Q: What does MN12-SX give for SeTe [C2/m] (-2% biaxial strain in the (001) plane)?
A: The theoretical band gap is 0.0 eV.
Experimentally, unstrained Se0.5Te0.5 (alloy, P3121) has an optical gap of 0.75 eV (approximate, nominal composition, optical absorption).

Task: estimate the HISS+SOC result for MoPtGa [Cmmm] (under uniaxial strain of +2% in the [100] direction, other dimensions fixed).
Answer: theoretical band gap 0.0 eV

Q: What does r2SCAN meta-GGA give for Pt2CoRu5Al8 [I4/mmm] ((100) biaxial strain, ε = +1%)?
A: The theoretical band gap is 0.0 eV.

Q: What does LAK give for CuBiO2 [P2_1/m] (-2.25% biaxial (001) strain at constant perpendicular cell length)?
A: The theoretical band gap is 1.0 eV.

Task: estimate the r2SCAN+rVV10 result for mercury sulfide [Pnma].
Answer: theoretical band gap 1.7 eV
In the lab, HgS (cinnabar (alpha), P3121) shows a band gap of 2.1 eV (direct).

Q: What does DFT (PBEsol) give for AgCu2Sn4 [C2/m] (on the lattice of NiCu2Sn4)?
A: The theoretical band gap is 0.0 eV.

Q: What does PBEsol0 give for CdHgZn6Te8 [Cm]?
A: The theoretical band gap is 2.0 eV.

Q: What does MVS give for V3In2 [R-3m] (at 2 GPa)?
A: The theoretical band gap is 0.0 eV.